Calculated properties

Pd5Cu4Al (P4/mmm) by r2SCAN => shortest Pd–Cu bond length 2.56 Å, shortest Pd–Al bond length 2.58 Å
La<sub>8</sub>CuMn<sub>7</sub>O<sub>24</sub> (lanthanum copper manganese oxide) (Pm-3m) by r²SCAN+U => magnetization 0.64 T, spin polarization ratio at the Fermi level 100 %
SmRuGe (samarium ruthenium germanide) (P4/nmm) by r2SCAN => electronic density of states at the Fermi level N(E<sub>F</sub>) 0.70 per eV per atom
La-Co-Al compound LaCo<sub>4</sub>Al (Cmmm) by r2SCAN => d ln μ/d ln V of the magnetic moment μ 0.73, bulk modulus −V(∂P/∂V) 113 GPa
CsCrPuCl<sub>6</sub> (cesium chromium plutonium chloride) (C2) by r²SCAN+U => maximum sphere-projected spin moment 4.69 μB
Hf-Cr-Al compound HfCr<sub>4</sub>Al (F-43m) by r2SCAN => average atomic basin volume of hafnium from Bader analysis 15.7 Å³, average atomic basin volume of chromium from Bader analysis 15.2 Å³, average atomic basin volume of aluminum from Bader analysis 15.2 Å³
Ca<sub>5</sub>Ta<sub>4</sub>O<sub>15</sub> (calcium tantalum oxide) (P-3c1) by r2SCAN => conduction-band effective mass 2.50 m₀
Ba<sub>2</sub>NpSe<sub>4</sub> (barium neptunium selenide) (Pbam) by r²SCAN+rVV10 => electron effective mass along the c axis 3.4 m₀, electron mass parallel to the b-axis 6.9 m₀, electron effective mass along the a axis 12 m₀
Na<sub>2</sub>CeSc<sub>2</sub>Se<sub>6</sub> (sodium cerium scandium selenide) (C2/m) by r²SCAN+rVV10 => hole effective mass along a 0.66 m₀, hole effective mass along [010] 1.0 m₀, effective hole mass along the ab-plane normal 6.9 m₀
RbBaAlH<sub>6</sub> (rubidium barium aluminum hydride) (F-43m) by r2SCAN => electron effective mass for density of states calculations 0.42 m₀, effective density of states for electrons at T = 300 K 6.9e+18 per cm³, energy offset of the second conduction band from the first 3.03 eV, effective mass of a hole (m*<sub>h</sub>) 0.99 m₀, hole density-of-states effective mass 2.0 m₀, N<sub>v</sub> at 300 K 6.9e+19 per cm³
Pt-Ga-Al compound Pt<sub>6</sub>GaAl (P4/mmm) by r2SCAN => bulk modulus K 244 GPa
NbNi<sub>2</sub>TeSe<sub>2</sub> (P2<sub>1</sub>/m) by r²SCAN+rVV10 => average interband dielectric loss factor ε″ over the 800–2500 nm band 12
Sc4TeS2 (Cmcm) by r2SCAN (remark: metallic, and in good metals electrons carry most of the heat) => B/G ratio 2.53, compressional wave velocity 5.59 km s⁻¹, S-wave velocity V<sub>S</sub> 2.84 km s⁻¹, Debye sound velocity v<sub>D</sub> 3.19 km s⁻¹, Debye temperature 347 K, κ<sub>ph</sub>,min 0.84 W/(m K)
NiRuP<sub>4</sub> (nickel ruthenium phosphide) (P2/m) by r2SCAN => partial DOS of Ni 3d states at E<sub>F</sub> per eV and Ni atom 0.19, partial DOS of Ru 4d states at E<sub>F</sub> per eV and Ru atom 0.76, partial DOS of P 3p states at E<sub>F</sub> per eV and P atom 0.19
LaCdPO (R-3m) by r²SCAN with spin–orbit coupling => spin splitting ΔE<sub>VB</sub> 0.00 meV, spin-splitting parameter α of the valence band 0.00 eV Å, conduction-electron spin splitting 0.00 meV, linear spin-splitting coefficient of the conduction band 0.00 eV Å
C<sub>30</sub>H<sub>22</sub>Cl<sub>4</sub>CuN<sub>8</sub>O<sub>4</sub> (P-1) by r²SCAN+rVV10 => bulk modulus K 14 GPa